First-principles data

* low-density a-InGaZnO4 (ρ = 4.75 g/cm³), O atom (neighbours Ga at 1.85 Å (which has 4 O), In at 2.09 Å (4 O), Zn at 2.10 Å (4 O), In at 2.28 Å (6 O); 3.11 Å from the defect) at an O vacancy holding one H (charge 0; as H on metal; the missing O was bonded to 3 In; nearest metals In at 1.8 Å, In at 2.0 Å, In at 2.2 Å, Zn at 3.1 Å and Zn at 3.3 Å): r2SCAN meta-GGA (remark: a learned potential made the glass; it may ionize in a larger cell; this form is never the stable one in HSE06) s contribution to the local spin moment in the PAW sphere 0.006 electrons, p contribution to the atom's net spin in its projector augmented-wave (PAW) sphere 0.047 electrons